crystal	symmetry	system	method	remark	result
solution-phase reaction CH3C(O)OOH + Si(GeH3)2(SiH3)(SiH2OH) → CH3COOH + Si(GeH3)2(SiH3)(OSiH2OH) (solvent: water)	-	undissociated molecules at 1 mol/L in pure water, no explicit solvent	DLPNO-CCSD(T)/CBS//B3LYP-D4 plus ωB97M-V/SMD solvation	checked against only a few measurements	ΔG_rxn at 25 °C -510.6 kJ mol⁻¹
ZrIrSi	Pnma	r2SCAN structure, axes b < a < c	LAK	-	⟨vF⟩ 3.19 ×10⁵ m/s
barium-doped HfO2, monoclinic P21/c polymorph, 6.25% cation-site substitution, 3.12% of O sites vacant as compensation	-	clamped to the polar phase's (001) plane at 0% biaxial strain, in its own lowest orientation, one quasi-random Hf30Ba2O62 cell	r²SCAN+rVV10	not checked against measurements	calculated energy gap (counting any defect levels) 3.92 eV
Σ3 (111)[1-10] symmetric tilt grain boundary of CsCl-structured NiAl with B in interstitial sites	-	3.52 solute atoms per nm²	PBEsol + Landauer transport	the same calculation in r2SCAN missed its lab check on pure metals' clean boundaries; may not be converged	excess specific resistance relative to the clean boundary 0.157 fΩ m²; resistance–area product (RA) 0.837 fΩ m²; average reflection probability R 47.6 %; Landauer conductance per unit cross-sectional area 0.5687 ×10¹⁵ S/m²
gas-phase reaction AlBr3(OMe2) → AlBr3 + Me2O	-	-	PBE0-D3(BJ)	this method missed its lab check	bond dissociation enthalpy (BDE) at 298 K 125.3 kJ mol⁻¹; ΔS of reaction at T = 298 K and p = 1 bar 155 J/(mol K)
pristine surface of amorphous InGaZnO4	-	surface O atom (bonded to H, Ga and In; donating an H bond to O; 0.3 Å below the adsorbate-free surface's top heavy atom) beside reacted HBr (split into Br (on Zn) and H (on O)), coverage 0.86 per nm²	HSE06 ΔSCF on r²SCAN+rVV10 geometries	its lab check passed, but had no case like this; one small patch, and a learned potential made the glass; other products may be lower	O 1s binding energy (referenced to the vacuum level of the adsorbate-free surface, calibrated to one measured line) 538.38 eV; O 1s CLS relative to the substrate component 2.34 eV
calcium- and hafnium-codoped wurtzite GaN, with 16.7% and 16.7% of cation sites occupied, respectively	-	(0001) film at +2% biaxial strain, one quasi-random Ga32Ca8Hf8N48 cell, single domain	r²SCAN+rVV10	this method missed its lab check	piezoelectric strain coefficient d33,f of a clamped thin film, normal to the film plane 9.99 pm/V
hydroxylated (010) surface of β-Ga2O3 with terminal and bridging OH densities of 5.8 and 5.8 nm⁻², respectively	-	reaction O-ZnEt* + H2O → O-Zn(OH)* + C2H6 (co-reactant's ligand exchange; following O-H* + ZnEt2 → O-ZnEt* + C2H6; the grafted Zn is bonded to one O and two OH of the surface), 1.37 nm² cell	transition-state theory on r²SCAN+rVV10	this method missed its lab check on barriers; the barrier may be largely the molecule's release from another site	log10(rate/s⁻¹) per free site from the gas at 1 Torr, 300 °C 4.6; log10(rate/s⁻¹) per free site from the gas at 1 Torr, 400 °C 4.1; log10 k (s⁻¹) for barrier crossing from the adsorbed state, 100 °C 6.6; log10 k (s⁻¹) for barrier crossing from the adsorbed state, 200 °C 7.9; log10 k (s⁻¹) for barrier crossing from the adsorbed state, 300 °C 8.7; log10 k (s⁻¹) for barrier crossing from the adsorbed state, 400 °C 9.3
gaseous c-C6H12	-	name: cyclohexane	CCSD(T)//ωB97X-D3(BJ)	-	vertical ionisation energy (VIE) 10.70 eV; AIE 9.86 eV
an isolated pair of neutral Zn and Re atoms	-	lowest electronic state found	scalar-relativistic r²SCAN	-	highest occupied molecular orbital (HOMO) energy at r = 0.8 Å -4.34 eV; highest occupied molecular orbital (HOMO) energy at r = 0.9 Å -4.35 eV; highest occupied molecular orbital (HOMO) energy at r = 1 Å -4.40 eV; highest occupied molecular orbital (HOMO) energy at r = 1.1 Å -4.68 eV; highest occupied molecular orbital (HOMO) energy at r = 1.2 Å -4.66 eV; highest occupied molecular orbital (HOMO) energy at r = 1.3 Å -4.44 eV
amorphous SiO2 film surface with an areal OH density of 4.1/nm²	-	reaction O-H* + MoO2Cl2 → O-MoO2Cl* + HCl at a full inhibitor layer of pyridine (bound by pyridine → pyridine*; 2.1 per nm²), 1.45 nm² cell	ωB97M-V//r²SCAN+rVV10	not checked against measurements; one patch of a glass that a learned potential made; the slab has a lower form	ETS relative to the separated reactants -0.06 eV; barrier height measured from the adsorbed state 1.10 eV; ΔEr for forming the adsorbed products from the non-interacting reactants -0.14 eV; net reaction energy with reactants and products at infinite separation -0.16 eV
the second transition state in the aqueous cleavage of the Si-C bond of SiF3-CH(SiH3)2 (a cluster model of SiC or SiCO) by HF	-	3 further explicit waters, etchant at 1 mol/L, associative path; at this point: Si-O forms, Si-C breaks and 2 H transfers	ωB97M-V/SMD//B3LYP-D4	-	WBI(Si–C_leaving) 0.49; q_IAO(central Si) 2.02 e; IAO atomic charge on the departing C atom -1.26 e